compound & space group & system & theory & result \\
\hline
L12-ordered AgCu$_3$ & - & in the PdCu$_3$ lattice & HSE06 & VRH shear modulus G 50.50 GPa; Young's modulus (Voigt–Reuss–Hill average) 136.2 GPa; single-crystal elastic constant C11 183.2 GPa; single-crystal elastic constant C12 133.2 GPa; single-crystal elastic constant C44 80.65 GPa; ν$_{VRH}$ 0.349 \\
tetragonal Fe$_5$Zn & P4/mmm, #123 & - & PET-OMat-S (machine-learned potential) & VRH shear modulus G 51.02 GPa; Young's modulus (Voigt–Reuss–Hill average) 132.8 GPa; single-crystal elastic constant C11 138.3 GPa; single-crystal elastic constant C12 94.33 GPa; single-crystal elastic constant C13 99.04 GPa; single-crystal elastic constant C33 142.8 GPa \\
rhombohedral BeHg$_3$S$_2$Se$_2$ & R3m, #160 & - & PBEsol & VRH shear modulus G 17.21 GPa; Young's modulus (Voigt–Reuss–Hill average) 47.02 GPa; single-crystal elastic constant C11 76.94 GPa; single-crystal elastic constant C12 42.53 GPa; single-crystal elastic constant C13 46.20 GPa; single-crystal elastic constant C33 116.0 GPa \\
cubic Co$_7$Cu & Fm-3m, #225 & - & MACE-MPA-0 (machine-learned potential) & VRH shear modulus G 96.37 GPa; Young's modulus (Voigt–Reuss–Hill average) 249.5 GPa; single-crystal elastic constant C11 279.4 GPa; single-crystal elastic constant C12 163.6 GPa; single-crystal elastic constant C44 135.6 GPa; ν$_{VRH}$ 0.294 \\